PET-MAD-S 1.6 (machine-learned potential) gives SrAg6As2 (space group P4/mmm) an enthalpy of formation of -0.29 eV per atom.
r2SCAN meta-GGA gives TaCoSi (space group P4/nmm) a calculated band gap of 0.00 eV.